Relaxed structures from a DFT study of the gas-phase ligand exchange Ir(CH2CHCHCH2)Cp + AlCl3 → Ir(CH2CHCHCH2)Cl + AlCpCl2

They can include metastable forms and fragments. Learned potentials proposed many of the starting structures.

A free molecule (4 C, 1 Cl, 6 H and 1 Ir atoms, singlet), relaxed in ωB97X-D3(BJ):
12
pbc="F F F"
Ir -0.769 -0.295 0.899
C 1.26 -0.106 0.687
H 1.835 0.066 1.604
H 1.68 -0.9 0.058
C 0.637 1.054 0.092
H 0.757 2.063 0.497
C -0.38 0.796 -0.864
H -1.035 1.609 -1.19
C -0.67 -0.595 -1.126
H -1.616 -0.808 -1.638
H 0.132 -1.293 -1.396
Cl -1.83 -1.592 2.377

The reactants' complex (1 Al, 9 C, 3 Cl, 11 H and 1 Ir atoms, singlet), relaxed in ωB97X-D3(BJ):
25
pbc="F F F"
Ir 0 0.218 0.182
C -0.386 1.125 -1.733
H -1.002 0.532 -2.413
H 0.466 1.604 -2.225
C -1.026 1.865 -0.677
H -0.722 2.88 -0.405
C -1.911 1.143 0.184
H -2.27 1.614 1.103
C -2.084 -0.262 -0.08
H -2.549 -0.859 0.709
H -2.363 -0.581 -1.087
C 0.736 0.412 2.286
H 0.145 0.838 3.096
C 1.623 1.133 1.42
H 1.826 2.202 1.456
C 2.18 0.207 0.486
H 2.883 0.427 -0.316
C 1.654 -1.095 0.785
H 1.939 -2.027 0.302
C 0.744 -0.96 1.888
H 0.171 -1.774 2.328
Al -0.054 -1.715 -1.49
Cl -1.514 -1.799 -3.065
Cl 1.869 -1.66 -2.448
Cl -0.356 -3.47 -0.288

An intermediate (1 Al, 9 C, 3 Cl, 11 H and 1 Ir atoms, singlet), relaxed in ωB97X-D3(BJ):
25
pbc="F F F"
Ir 0.213 0.818 -0.033
C 2.187 1.108 0.624
H 2.886 0.264 0.612
H 2.602 2.027 0.198
C 1.263 1.154 1.718
H 1.238 0.394 2.504
C 0.172 2.095 1.639
H -0.655 2 2.348
C 0.08 2.885 0.462
H -0.865 3.407 0.282
H 0.961 3.375 0.036
C 0.935 -0.91 -1.361
H 1.927 -0.499 -1.557
C 0.536 -1.553 -0.166
H 1.142 -1.707 0.728
C -0.71 -2.253 -0.431
H -0.983 -3.164 0.118
C -0.993 -2.06 -1.842
H -1.877 -2.448 -2.352
C -0.039 -1.228 -2.381
H -0.022 -0.843 -3.402
Al -2.12 -1.036 0.422
Cl -1.766 -0.745 2.5
Cl -4.014 -1.922 0.08
Cl -2.097 0.839 -0.744
